First-principles data

DFT-LDA gives MnIn2TiO6 (space group P-6m2, No. 187) a theoretical density of 6.263 g/cm³, a mean nearest-neighbour distance of 1.973 Å, an a-axis length of 3.317 Å, a lattice parameter c of 11.92 Å and a ⟨dNN⟩ (Mn site, 5-fold coordination) of 1.914 Å. GGA-PBEsol predicts that double perovskite Ba2ScNbO6 (biaxially strained by -1.6% in the (001) plane) has a theoretical density of 6.285 g/cm³, a mean nearest-neighbour distance of 2.161 Å, a shortest Sc–X distance (X in the first shell) of 2.061 Å, a first-shell Sc bond distance (max.) of 2.132 Å and a strain along the (001) plane normal of 1.003 %. In experiments on Ge2InSbTe5 (trigonal, P-3m1), the density is 6.4356 g/cm³ (X-ray density from lattice parameters). rev-vdW-DF2 gives Ge2InSbTe5 (space group P-3m1, No. 164) (P-3m1 ordering, 33% unlike pairs) a theoretical density of 6.308 g/cm³, a mean nearest-neighbour distance of 2.932 Å, an a-axis length of 4.239 Å and a lattice parameter c of 34.50 Å. GGA-PBEsol predicts that Pb2SSe (space group P3m1, No. 156) has a theoretical density of 6.568 g/cm³, a mean nearest-neighbour distance of 2.913 Å, an a-axis length of 5.045 Å, a lattice parameter c of 6.026 Å and a ⟨dNN⟩ (Pb site, 4-fold coordination) of 2.923 Å. rev-vdW-DF2 predicts that MgCu2O3 (space group P4mm, No. 99) (pressure: 12 GPa) has a theoretical density of 5.877 g/cm³, a mean nearest-neighbour distance of 1.955 Å, a shortest Mg–X distance (X in the first shell) of 2.196 Å, a first-shell Mg bond distance (max.) of 2.203 Å and a (V − V0)/V0 of -24.52 %. GGA-PBE predicts that tungsten triselenide (space group P-42_1m, No. 113) has a theoretical density of 4.047 g/cm³, a mean nearest-neighbour distance of 2.310 Å, an a-axis length of 13.19 Å, a lattice parameter c of 3.971 Å and an average distance from the Se site to the atoms in its nearest-neighbour shell of 2.861 Å. In experiments on MoN (B1 (rock-salt), Fm-3m), a = 4.21 Å (polycrystalline sputtered film, stoichiometric, X-ray diffraction). In experiments on MoN (phase not stated), the density is 9.18 g/cm³. GGA-PBEsol predicts that B1-MoN (space group Fm-3m) has a theoretical density of 9.246 g/cm³, a mean nearest-neighbour distance of 2.145 Å, an a-axis length of 4.291 Å and a shortest Mo nearest-neighbor distance of 2.145 Å. In experiments on VCo2Sn (Fm-3m), a = 5.96 Å (L2_1 Heusler). GGA-PBEsol predicts that Heusler VCo2Sn has a theoretical density of 9.133 g/cm³, a mean nearest-neighbour distance of 2.570 Å, an a-axis length of 5.936 Å and a ⟨dNN⟩ (Co site, 8-fold coordination) of 2.570 Å. Experiment gives Fe3Si (Fm-3m) a density of 7.191 g/cm³ (single crystal, 293 K) and a = 5.64 Å. GGA-PBE gives triiron silicide (space group Fm-3m, No. 225) a theoretical density of 7.399 g/cm³, a mean nearest-neighbour distance of 2.425 Å, an a-axis length of 5.600 Å and a ⟨dNN⟩ (Si site, 8-fold coordination) of 2.425 Å. r²SCAN predicts that PbSrTi2O6 (space group Fm-3m, No. 225) (+1% uniaxial deformation along [001]) has a theoretical density of 6.638 g/cm³, a mean nearest-neighbour distance of 2.126 Å, a shortest Sr–X distance (X in the first shell) of 2.770 Å, a first-shell Sr bond distance (max.) of 2.787 Å and a mean transverse strain ε_trans of -0.259 %. r²SCAN gives IrInP (space group F-43m, No. 216) a theoretical density of 10.05 g/cm³, a mean nearest-neighbour distance of 2.628 Å, an a-axis length of 6.068 Å and a ⟨dNN⟩ (P site, 4-fold coordination) of 2.628 Å. In the lab, Na3Sb (Na3As type, P63/mmc) shows a density of 2.67 g/cm³. GGA-PBEsol gives Na3Sb (space group Pmm2) a theoretical density of 2.832 g/cm³, a mean nearest-neighbour distance of 3.268 Å, an a-axis length of 3.426 Å, a unit cell dimension b of 5.418 Å, a lattice parameter c of 6.026 Å and a ⟨dNN⟩ (Na site, 12-fold coordination) of 3.419 Å.